Calculated properties

Crystal	Symmetry	Case	Functional	(V − V0)/V0 [%]
BiHg2Cl	R3m, #160	under an applied pressure of 0.5 GPa	PBE	-2.646